First-principles data

PBE0 gives tetragonal ordered Sc₀.₅Al₀.₅N (No. 141) (+1.5% isotropic strain within the (001) plane) a theoretical VBM–CBM gap of 2.82 eV.